Computed values

compound & space group & system & theory & remark & result & observed \\
\hline
Sn$_{2}$CdHgP$_{4}$ & #82 & - & r2SCAN+rVV10 & - & density 5.56 g/cc; E$_{compound}$ − E$_{competing}$ phases 22 meV/atom; cohesive energy (E$_{coh}$) 2.98 eV atom⁻¹ & - \\
LiNbGa2 & P4/mmm & spin-orbit: if heavy & phonons alone in r2SCAN, at 300 K & - & resistivity due to electron-phonon scattering at room temperature 10.43 uOhm cm; electron MFP at room temperature (r²SCAN, incl. SOC correction if any) 18.5 nm & - \\
LiCa7Y2BiS4F16 & I4mm & (107) surface & r2SCAN+rVV10 & may be polar & specific surface energy 0.80 J/m² & - \\
Cd2SeS & P-4m2 & - & DFT-r2SCAN & - & ΔH$_{f}$ -0.78 eV atom⁻¹ & - \\
GaInTe$_{2}$ & #6 & - & strained cells' levels (r2SCAN, without spin-orbit coupling) & - & electron deformation potential 2.7 eV & - \\
NdB$_{2}$C & #166 & - & isotropic Eliashberg theory in r2SCAN & - & T$_{c}$ (iso. Eliashberg, r2SCAN) 6.2 K & - \\
Ta$_{2}$Zr$_{2}$HfO$_{11}$ & #62 & - & DFT-r2SCAN & - & atomic volume 10.4 Å³ per atom & - \\
TaAlO$_{4}$ & #109 & - & DFT-HSE06 & - & calculated direct band gap 4.35 eV; calculated band gap including spin-orbit coupling 4.34 eV; density 7.32 g/cc; E$_{compound}$ − E$_{competing}$ phases 52 meV/atom & TaAlO4 (alumotantite, Pbcn): density 7.47 g/cm³ \\
InKSb$_{3}$P & #62 & temperature: 300, doping: 19 & a constant relaxation time in r2SCAN with spin-orbit coupling & - & CRTA Seebeck coefficient α at room temperature for 10¹⁹ cm⁻³ electron doping -323 μV K⁻¹; p-type Seebeck coefficient S (10¹⁹ cm⁻³, 300 K, CRTA) 223 μV K⁻¹ & - \\
Nb$_{3}$TeIBr$_{3}$Cl$_{3}$ & #156 & - & r2SCAN+rVV10 & - & net spin moment 0.00 μB per atom & - \\
CaZr(BO3)2 & R-3 & - & r2SCAN, at 300 K with vibrations & - & vibrationally corrected r²SCAN volume at room temperature 11.46 Å³ per atom & - \\
TlKS & #62 & - & DFT-PBEsol & - & density 5.08 g/cc; E$_{compound}$ − E$_{competing}$ phases -8 meV/atom & - \\
GaZnLiCs$_{3}$Sb$_{3}$ & #174 & - & r2SCAN+rVV10 & - & ΔH$_{f}$ -0.57 eV atom⁻¹ & - \\
Cu$_{2}$AgPSe$_{4}$ & #31 & - & DFT-HSE06 & - & calculated direct band gap 1.39 eV & - \\
PaC & #194 & - & Eliashberg theory (on r2SCAN's linear response, with PBEsol's spin-orbit correction) & - & Sommerfeld constant from r2SCAN with any spin-orbit coupling correction included 4.34 mJ/(mol K²); T$_{c}$ (anisotropic Eliashberg, r2SCAN, any SOC correction included) 0.0 K; electron-phonon coupling constant λ 0.32; r2SCAN-based isotropic Migdal–Eliashberg critical temperature corrected for spin-orbit interaction where applicable 0.0 K; electron–phonon coupling constant times mean square phonon energy (r2SCAN, including any spin–orbit correction) 355 meV²; logarithmically averaged phonon energy ħω_log 24.0 meV & - \\
GaGeAsSe & #186 & - & DFT-HSE06 & - & calculated direct band gap 1.47 eV & - \\
Na2Gd3VW4O20 & I-4 & - & r2SCAN, with HSE06's ε∞ & - & highest Γ-point phonon frequency including LO–TO splitting 939 cm-1; Reststrahlen band width (Re ε < 0) within 770–1250 cm⁻¹ 88 cm-1 & - \\
Ir$_{3}$Sm$_{5}$ & #130 & - & DFT-r2SCAN & 4f moments left out & net spin moment 0.00 μB per atom & - \\
Ti$_{2}$N$_{2}$F & #12 & - & r2SCAN+DMFT at 600 K with no U on the anions & - & DMFT optical spectral weight below 0.5 eV relative to band theory 95 %; light transmittance τ$_{v}$ (10 nm film, DMFT) 78 %; solar absorptivity of the planar metal surface from dynamical mean-field theory 64 %; optical absorption coefficient α at λ = 633 nm (DMFT) 15.8 per μm; DMFT reflectance at 633 nm 13 %; PM-phase bandgap E$_{g}$ in the DMFT calculation of optical spectra 0.0 eV & - \\
MoVO$_{5}$F & #4 & gap: HSE06, wavelength: 248, period: 100, width: 30, height: 150 & r2SCAN with the gap of HSE06, with independent particles & - & real part of the film's complex refractive index at 248 nm 2.96; film extinction coefficient at 248 nm 1.36 & - \\
MnNi$_{2}$S$_{3}$ & #194 & - & DFT-r2SCAN & - & ΔH$_{f}$ -0.67 eV atom⁻¹ & - \\
Be$_{3}$ZnSe$_{4}$ & #121 & - & G0W0 with the Wannier-Mott model (from r2SCAN) & with the binding by the Wannier-Mott model & calculated G0W0+BSE optical gap 4.09 eV; energy of the lowest-lying direct excitonic state at the G₀W₀+BSE level 4.09 eV & - \\
AlGaYSi & #63 & - & DFT-r2SCAN & - & ΔH$_{f}$ -0.48 eV atom⁻¹ & - \\
V2SiO4 & Pmma & - & r2SCAN+U & - & atomic volume 10.1 Å³ per atom & - \\
Mg4NiGe & P4/nbm & - & DFT-r2SCAN & - & net spin moment 0.00 μB per atom & - \\
BeCoZr & #194 & - & r2SCAN+rVV10 & - & incompressibility 127 GPa & - \\
GdMnCoCu3 & Amm2 & - & DFT-r2SCAN & - & ΔH$_{f}$ -0.10 eV atom⁻¹ & - \\
aragonite-type SrCO$_{3}$ & - & (101) surface & DFT-r2SCAN & - & specific surface energy 0.53 J/m² & - \\
BiLiS$_{2}$ & #62 & (100) surface & DFT-r2SCAN & - & specific surface energy 0.41 J/m² & - \\
GeSb & #12 & (20$\bar{1}$) surface & r2SCAN+rVV10 & - & E$_{vac}$ − E$_{VBM}$ 4.67 eV & - \\
Cu3HgZn2GaSiTe8 & P222 & - & AMSET without the carriers' screening of phonons (r2SCAN's bands fitted to HSE06's, with spin-orbit coupling) & - & hole mobility at 600 K (AMSET) 52 cm²/(V s); AMSET power factor S²σ at optimal hole doping at 600 K 15.2 μW/(cm K²); S (AMSET, p = 10¹⁹ cm⁻³, T = 600 K) 352 μV K⁻¹; peak p-type ZT at 600 K with an assumed lattice thermal conductivity 0.65; second-best-axis μ$_{p}$ at 600 K computed with AMSET 52 cm²/(V s); polar optical phonon scattering rate of holes in the pure crystal at 600 K 62.9 per ps & - \\
MnOs8Cu & P-3m1 & - & DFT-r2SCAN & - & maximum on-site magnetic moment 3.62 Bohr magnetons; magnetisation μ$_{0M}$ 0.00 T; absolute DOS spin polarization at E$_{F}$ 0.00 %; energy gain of the FM state over the most stable alternative spin configuration -248 meV per magnetic atom & - \\